First-principles data

ZrGaSbO₆ [P4₂nm]
functional: r2SCAN
rms displacement along one axis at 0 K (Ga): 0.037 Å
rms displacement along one axis at 0 K (Zr): 0.034 Å
rms displacement along one axis at 0 K (Sb): 0.028 Å
rms displacement along one axis at 0 K (O): 0.053 Å

ZrPbTl₂S₄ [C2/c]
functional: r²SCAN+rVV10
rms displacement along one axis at 0 K (Tl): 0.045 Å
rms displacement along one axis at 0 K (Pb): 0.040 Å
rms displacement along one axis at 0 K (Zr): 0.041 Å
rms displacement along one axis at 0 K (S): 0.055 Å

InPtSr [Pnma]
functional: r2SCAN
rms displacement along one axis at 0 K (Sr): 0.044 Å
rms displacement along one axis at 0 K (Pt): 0.036 Å
rms displacement along one axis at 0 K (In): 0.039 Å

Hg2WO4 [C2/c]
functional: r²SCAN+rVV10
rms displacement along one axis at 0 K (Hg): 0.038 Å
rms displacement along one axis at 0 K (W): 0.030 Å
rms displacement along one axis at 0 K (O): 0.060 Å

AgGa5Se4S4 [P-42m]
functional: r2SCAN
rms displacement along one axis at 0 K (Ag): 0.052 Å
rms displacement along one axis at 0 K (Ga): 0.044 Å
rms displacement along one axis at 0 K (Se): 0.045 Å
rms displacement along one axis at 0 K (S): 0.051 Å

2H-MoS2 [P63/mmc]
functional: r²SCAN+rVV10
rms displacement along one axis at 0 K (Mo): 0.032 Å
rms displacement along one axis at 0 K (S): 0.045 Å

AlHg₂AgS₄ [I4̄2m]
functional: r2SCAN
rms displacement along one axis at 0 K (Ag): 0.057 Å
rms displacement along one axis at 0 K (Hg): 0.048 Å
rms displacement along one axis at 0 K (Al): 0.053 Å
rms displacement along one axis at 0 K (S): 0.054 Å

IrPTe [P2₁3]
functional: r2SCAN
rms displacement along one axis at 0 K (Ir): 0.026 Å
rms displacement along one axis at 0 K (P): 0.041 Å
rms displacement along one axis at 0 K (Te): 0.029 Å

NiSc₃C₄ [Immm]
functional: r2SCAN
rms displacement along one axis at 0 K (Sc): 0.039 Å
rms displacement along one axis at 0 K (Ni): 0.037 Å
rms displacement along one axis at 0 K (C): 0.055 Å

AlZnAsSe [R3m]
functional: r2SCAN
rms displacement along one axis at 0 K (Zn): 0.048 Å
rms displacement along one axis at 0 K (Al): 0.052 Å
rms displacement along one axis at 0 K (As): 0.041 Å
rms displacement along one axis at 0 K (Se): 0.042 Å

Ga₃Cs [I4̄m2]
functional: r2SCAN
rms displacement along one axis at 0 K (Cs): 0.045 Å
rms displacement along one axis at 0 K (Ga): 0.047 Å

RuCuCa₂O₆ [P2₁/c]
functional: r2SCAN
rms displacement along one axis at 0 K (Ca): 0.048 Å
rms displacement along one axis at 0 K (Cu): 0.037 Å
rms displacement along one axis at 0 K (Ru): 0.031 Å
rms displacement along one axis at 0 K (O): 0.057 Å

VTaO₄ [I4₁md]
functional: r²SCAN+U
rms displacement along one axis at 0 K (Ta): 0.028 Å
rms displacement along one axis at 0 K (V): 0.037 Å
rms displacement along one axis at 0 K (O): 0.054 Å

TaYSr₂O₆ [P2₁/c]
functional: r2SCAN
rms displacement along one axis at 0 K (Sr): 0.042 Å
rms displacement along one axis at 0 K (Y): 0.033 Å
rms displacement along one axis at 0 K (Ta): 0.027 Å
rms displacement along one axis at 0 K (O): 0.060 Å

RbPdAlF6 [Pnma]
functional: r2SCAN
rms displacement along one axis at 0 K (Rb): 0.061 Å
rms displacement along one axis at 0 K (Pd): 0.038 Å
rms displacement along one axis at 0 K (Al): 0.045 Å
rms displacement along one axis at 0 K (F): 0.067 Å

PtCa₄O₆ [R3̄c]
functional: r2SCAN
rms displacement along one axis at 0 K (Ca): 0.047 Å
rms displacement along one axis at 0 K (Pt): 0.026 Å
rms displacement along one axis at 0 K (O): 0.058 Å

Ni₂Dy₅Sb [I4/mcm]
functional: r2SCAN
rms displacement along one axis at 0 K (Dy): 0.039 Å
rms displacement along one axis at 0 K (Ni): 0.051 Å
rms displacement along one axis at 0 K (Sb): 0.038 Å

Sn₂ZnBeAs₄ [I4̄2m]
functional: r2SCAN
rms displacement along one axis at 0 K (Be): 0.070 Å
rms displacement along one axis at 0 K (Zn): 0.047 Å
rms displacement along one axis at 0 K (Sn): 0.038 Å
rms displacement along one axis at 0 K (As): 0.041 Å

Al₂Sc₆O [Fm3̄m]
functional: r2SCAN
rms displacement along one axis at 0 K (Sc): 0.049 Å
rms displacement along one axis at 0 K (Al): 0.054 Å
rms displacement along one axis at 0 K (O): 0.057 Å

InF₂ [C2/c]
functional: r2SCAN
rms displacement along one axis at 0 K (In): 0.044 Å
rms displacement along one axis at 0 K (F): 0.072 Å

CdCl2-type NiI2 [R-3m]
functional: r²SCAN+U+rVV10
rms displacement along one axis at 0 K (Ni): 0.049 Å
rms displacement along one axis at 0 K (I): 0.042 Å

WLuO₄Cl [P1̄]
functional: r2SCAN
rms displacement along one axis at 0 K (Lu): 0.032 Å
rms displacement along one axis at 0 K (W): 0.030 Å
rms displacement along one axis at 0 K (O): 0.063 Å
rms displacement along one axis at 0 K (Cl): 0.059 Å

Co4Ni [I4/m]
functional: r2SCAN
rms displacement along one axis at 0 K (Co): 0.040 Å
rms displacement along one axis at 0 K (Ni): 0.040 Å

Y₂Te₃ [Fddd]
functional: r²SCAN+rVV10
rms displacement along one axis at 0 K (Y): 0.042 Å
rms displacement along one axis at 0 K (Te): 0.040 Å